At the PBEsol level, Ag2B2TeSe3 [C2] (remark: doubtful: the cell and its end members may not have kept one structure) shows an energy of mixing ΔE_mix (reference states: AgBSe2 and AgBTe2, both in space group I-42d) of 6.295 meV/atom.